Simulation summary

Crystal, Space group, Functional, Lowest optical-branch frequency at the BZ center (negative for an imaginary mode) [cm-1]
Ca3Pd2Au, Cmmm, PET-OMat-S (machine-learned potential), 26.24
NbCu2, I4/mmm, PBEsol, 158.8
Y3CoAl3Sn2, "P-62m, No. 189", MACE-MPA-0 (machine-learned potential), 93.52
InSbSTe2, "Pm, No. 6", rVV10, 34.41